{"compound": "Pb8SeS5Te2", "space_group": "Fmm2", "method": "HSE06", "ΔE_f [eV/atom]": -0.50}
{"compound": "Cr-Pt compound CrPt5", "space_group": "P4/mmm", "method": "MS1", "remark": "doubtful: it includes the strain energy of another functional's geometry", "ΔE_f [eV/atom]": -0.12}
{"compound": "Pb3CdSnTe5 (lead cadmium tin telluride)", "space_group": "Cm", "method": "PET-OMat-S (machine-learned potential)", "ΔE_f [eV/atom]": -0.36}
{"compound": "Ru-Co-Al compound Ru4CoAl5", "space_group": "P4/mmm", "method": "PBEsol", "ΔE_f [eV/atom]": -0.62}